With r2SCAN+rVV10, we obtain for the ligand transfer F* + GeCl4 → Cl* + GeFCl3, which hands Cl to a top Sn atom (originally bonded to 6 F) on SnF4(001) (1.65 nm² cell) a Bader charge of the reacting Sn atom at the transition state of 2.77 e, a Bader charge of the reacting F atom at the transition state of -0.73 e, a Bader charge of the reacting Ge atom at the transition state of 2.04 e and a Bader charge of the reacting Cl atom at the transition state of -0.46 e.